{"compound": "Si(111) slab with every first-layer Si singly terminated by F", "system": "surface Si atom (bonded to 3 Si, and to Cl of the adsorbate; 1.6 Å below the adsorbate-free surface's top heavy atom) beside reacted BCl3 (split into BCl2F (with F from the slab, with no bond to the surface) and Cl (on Si)), surface coverage 0.87 nm⁻²", "method": "HSE06 ΔSCF on r²SCAN+rVV10 geometries", "remark": "its lab check passed, but had no case like this; an idealized termination; other products may be lower", "core-level Si 2p3/2 binding energy (from the vacuum level of the adsorbate-free surface, calibrated to one measured line) [eV]": 106.87, "core-level Si 2p3/2 binding-energy shift (relative to the substrate's own line) [eV]": 0.69}
{"compound": "the gas-phase insertion SiBr4 + SiF2 → SiBr3SiBrF2", "method": "r²SCAN-D4//ωB97X-D3(BJ)", "remark": "the same calculation in ωB97M-V missed its lab check on activation energies", "activation enthalpy at 298 K (from separated reactants, singlet path) [kJ/mol]": 37.9}